Simulation summary

Crystal; Space group; Method; Remark; Magnetic moment [μB/atom]
Ti4C3N; Pm-3m; DFT (r2SCAN); -; 0.00
NaAg2FeF6; Fm-3m; r²SCAN+U; -; 0.00
Rb2PdF6; Fm-3m; hybrid DFT (HSE06); -; 0.00
Pb3GeO5; P2_1; DFT (PBE); -; 0.00
lead bismuth oxybromide; P4/nmm; r²SCAN+rVV10; -; 0.01
K2Pd4As2F; R-3m; DFT (r2SCAN); -; 0.00
KNbSe2; P63/mmc; HSEsol; -; 0.00
RbNaO; Pnma; r²SCAN+rVV10; -; 0.00
indium thiobromide; P2_1/m; DFT (r2SCAN); -; 0.00
Ba2XeO6; Fm-3m; DFT (PBE); -; 0.00
Fe2MnGa; P4/mmm; DFT (r2SCAN); -; 2.04
AgUF6; P4_2/m; DFT (PBEsol); -; 0.00
ullmannite-type BiIrSe; -; DFT (r2SCAN); -; 0.00
Co2HfSi; Pnma; r²SCAN+rVV10; the magnetic order is undecided; 0.00
LiAgI2; P4/nmm; DFT (r2SCAN); -; 0.00
WBe2; P6/mmm; DFT (PBE); -; 0.00
MgVI4; R-3m; r²SCAN+rVV10; the magnetic order is undecided; 0.50
LiMgScIrO6; R3; DFT (r2SCAN); -; 0.00
CsCuCdSe2; Cccm; r²SCAN+rVV10; -; 0.00
SrZnGe; P-6m2; DFT (r2SCAN); -; 0.00
ZrTiSi; I4/mmm; DFT (r2SCAN); -; 0.00
NeTl2Ca3O4; P-3m1; r²SCAN+rVV10; -; 0.00
LiMgB; P6_3/mmc; DFT (r2SCAN); -; 0.00
TaNbC; P2_13; DFT (PBE); -; 0.00
Mg2Hf2CuP4; P-6m2; DFT (r2SCAN); -; 0.00
ordered Cs0.8Rb0.2Cl; I4/m; DFT (PBE); -; 0.00
lucabindiite (KAs4O6Cl); -; DFT (PBE); -; 0.00
Ba4As2O; Aem2; r²SCANh; -; 0.00
Na2CuP; Cmcm; HSEsol; -; 0.00
LiPdRhF6; P-31c; DFT (r2SCAN); -; 0.00
K2MnV2O7; R-3m; r²SCAN+U; the magnetic order is undecided; 0.42
CsGa3; I-4m2; DFT (r2SCAN); -; 0.00